Calculated properties

At the RPBE ΔSCF on r²SCAN+rVV10 geometries level, a surface Ru atom (bonded to H, 6 Al and 4 Ru, and to C of the adsorbate; 0.1 Å above the adsorbate-free surface's top heavy atom) beside reacted HCOOH (split into CHO2 (on Al and Ru) and H (on Ru)) on bare RuAl(110) (coverage 1.00 per nm²) (remark: its lab check passed, but had no case like this; other products may be lower) shows a ΔBE(Ru 3d5/2) vs. the substrate peak of 0.47 eV.